Simulation summary

monoclinic Ga$_2$O$_3$, Sn-Li pair (Sn$_{Ga}$–Li$_{Ga}$), charge 0, spin 1/2, on the Ga site with 6 O at a mean 2.00 Å and the Ga site with 6 O at a mean 2.00 Å, about C1 symmetry, nucleus: Ga with 6 O at 1.93 to 2.05 Å, 2.05 Å from the atom with the most spin | HSE06 (remark: the isotropic part lacks core polarization) | isotropic hyperfine parameter a(⁶⁹Ga) -44.7 MHz | anisotropic part (A∥ − a$_{iso}$)/2 of the ⁶⁹Ga hyperfine interaction -0.46 MHz